First-principles data

Crystal  Space group  Case  Method  Remark  Result
BeAuVO4  I-4  constrained to the BeAgVO4 lattice  LDA  without LO-TO splitting  top zone-centre optical mode 866 cm^-1
Si7C  Amm2  +2.25% [100]/[001] shear strain  vdW-DF-cx  -  DOS within ~0.2 eV of EF 0.100 states/eV per atom; strain energy per atom 2.097 meV atom⁻¹; tangential stress 1.670 GPa
MoSi2-type Ti2Pd  I4/mmm  -  rMS-RPBEl  -  DOS within ~0.2 eV of EF 0.610 states/eV per atom; mean magnitude of the group velocity on the Fermi surface 4.355 10⁵ m/s
Cs4K2Rb2SeS3  Fmm2  -  HSE06  -  theoretical E_gap 2.75 eV
CaNi2Al  R-3m  -  r2SCAN  -  phonon-limited basal-plane resistivity at 300 K 8.667 μΩ-cm; phonon-limited resistivity along the c axis at 300 K 50.00 μΩ-cm; electron-phonon mass enhancement parameter λ 0.308; electron mean free path at 300 K 8.988 nm
Ga2Al2TeSe5  P1  -  PBEsol  -  average high-frequency dielectric constant 7.490; orientationally averaged refractive index in the long-wavelength limit 2.737
Zr2TiNi  P4/mmm  -  HSE06  -  DOS within ~0.2 eV of EF 0.797 states/eV per atom; mean magnitude of the group velocity on the Fermi surface 3.422 10⁵ m/s
HfMoS4  Pm  -  r2SCAN+D3(BJ)  without LO-TO splitting  top zone-centre optical mode 397 cm^-1
aluminum phosphide  P42/mnm  constrained to the AlAs lattice  r2SCAN  -  min. optical phonon freq. at Γ (imag. as negative) 80.40 cm^-1
Au7Cu  Fmmm  -  HSE06  -  theoretical E_gap 0.00 eV
Z-phase TaCrN  P4/nmm  +1% biaxial strain in the (100) plane  HISS  -  atomic volume 10.9 A^3/atom
Zr3S5Te  P3m1  -1.5% uniaxial strain along [11-20]  HSE06+D3(BJ)  -  atomic volume 22.2 A^3/atom